Computed values

When the band of the rock of CH2 bonded to C and Si (the higher in wavenumber of 2 such; one mode per cell) at the reacting site after the step O-H* + Si(nPr)(OMe)3 → O-Si(nPr)(OMe)2* + MeOH on OH-terminated amorphous SiO2 (4.1 OH nm⁻²) (1.5 nm² cell) is calculated with r2SCAN+rVV10 (remark: not checked against measurements; one small patch, and a learned potential made the glass; the product may have lower forms), the surface-normal component of the infrared intensity per cell is 0.1 km/mol.